Relaxed structures from a DFT study of the reaction Si3H8* → SiH3SiH2* + SiH3* on Si-terminated tetragonal WSi2(112) precovered with 4.8 CH3 per nm²

They can include metastable forms and reference structures, such as a clean host or a free molecule. Learned potentials proposed many of the starting structures, and made any amorphous part.

A slab (C6H18Si60W24), relaxed in rev-vdW-DF2 with the first 48 atoms held:
108
Lattice="12.8777 0 0 -3.2607 9.6582 0 0 0 27.5" pbc="T T F"
Si 3.079 3.092 6
Si 9.518 3.092 6
Si -0.154 6.311 6
Si 6.285 6.311 6
Si 3.051 9.531 6
Si 9.49 9.531 6
Si 5.51 2.3 6.67
Si 11.949 2.3 6.67
Si 2.276 5.519 6.67
Si 8.715 5.519 6.67
Si -0.957 8.739 6.67
Si 5.482 8.739 6.67
W 1.479 1.485 7.322
W 7.918 1.485 7.322
W 4.685 4.705 7.322
W 11.124 4.705 7.322
W 1.451 7.924 7.322
W 7.89 7.924 7.322
Si 3.887 0.671 7.973
Si 10.326 0.671 7.973
Si 0.654 3.89 7.973
Si 7.093 3.89 7.973
Si 3.86 7.109 7.973
Si 10.299 7.109 7.973
Si 3.085 3.098 8.643
Si 9.524 3.098 8.643
Si -0.148 6.317 8.643
Si 6.29 6.317 8.643
Si 3.057 9.537 8.643
Si 9.496 9.537 8.643
W 5.493 2.283 9.294
W 11.932 2.283 9.294
W 2.26 5.503 9.294
W 8.699 5.503 9.294
W -0.973 8.722 9.294
W 5.465 8.722 9.294
Si 1.462 1.468 9.946
Si 7.901 1.468 9.946
Si 4.668 4.688 9.946
Si 11.107 4.688 9.946
Si 1.435 7.907 9.946
Si 7.874 7.907 9.946
Si 3.893 0.676 10.616
Si 10.332 0.676 10.616
Si 0.66 3.896 10.616
Si 7.099 3.896 10.616
Si 3.866 7.115 10.616
Si 10.304 7.115 10.616
W 6.273 6.308 11.235
W 9.509 9.554 11.246
W 3.084 3.104 11.261
W 9.526 3.1 11.252
W -0.145 6.317 11.257
W 3.058 9.532 11.255
Si 5.506 2.317 11.892
Si 11.947 2.302 11.88
Si 2.289 5.513 11.876
Si 8.682 5.546 11.884
Si -0.963 8.74 11.879
Si 5.504 8.705 11.883
Si 1.454 1.468 12.794
Si 7.896 1.462 12.77
Si 4.718 4.728 12.777
Si 11.087 4.678 12.791
Si 1.419 7.91 12.764
Si 7.747 7.78 13.046
W 3.904 0.687 13.133
W 10.343 0.682 13.131
W 7.132 3.91 13.142
W 10.307 7.13 13.13
W 0.673 3.919 13.168
W 3.886 7.155 13.186
Si 3.004 9.525 13.845
Si 9.435 9.478 13.827
Si 9.494 3.042 13.856
Si 3.086 3.051 13.852
Si -0.224 6.311 13.865
Si 2.247 5.61 14.334
Si 6.16 6.16 14.319
Si 5.611 2.299 14.519
Si 11.97 2.336 14.502
Si 8.804 5.506 14.488
Si -0.939 8.8 14.497
Si 5.48 8.85 14.498
C 5.85 5.876 16.203
C 5.505 2.183 16.422
C 11.984 2.321 16.404
C 9.069 5.506 16.377
H 4.772 5.958 16.409
C -0.932 8.798 16.399
C 5.431 9.112 16.386
H 6.197 4.874 16.485
H 8.461 0.518 16.556
H 10.145 5.348 16.553
H 5.006 1.25 16.724
H 2.094 0.153 16.763
H 11.263 1.597 16.81
H 0.118 2.062 16.757
H 4.934 3.033 16.824
H 11.742 3.326 16.783
H 8.801 6.487 16.799
H 6.378 6.607 16.831
H -1.663 8.087 16.811
H 0.074 8.531 16.76
H 6.423 8.913 16.82
H 6.516 2.209 16.858
H 8.499 4.722 16.896
H 4.679 8.491 16.891
